First-principles data

- Pt3Se2Te4 (Cm), bismuth substituting for tellurium (Bi_Te) (site 1 of 4), dopant: Bi, 8.33%: PBEsol density of states within about 0.4 eV of the Fermi energy 0.344 states/eV per atom
- WC-type niobium mononitride (P-6m2), tantalum substituting for niobium (Ta_Nb), dopant: Ta, 5.56%: optB88-vdW density of states within about 0.4 eV of the Fermi energy 0.123 states/eV per atom